Computed values

Compound, System, Theory, Shortest bond length Hf-O [Å], Longest bond length Hf-O [Å], Shortest bond length Hf-O (to the surface) [Å], Longest bond length Hf-O (to the surface) [Å], Height above the adsorbate-free surface's top heavy atom [Å]
hydroxylated m-HfO2(-111) with terminal and bridging OH coverages of 2.3 and 2.3 nm⁻², "Hf atom (bonded to 4 O, and to 2 O of the surface) of intact adsorbed Hf(OiPr)4, adsorption density 0.57 nm⁻²", r2SCAN+rVV10, 1.92, 2.11, 2.23, 2.27, 1.0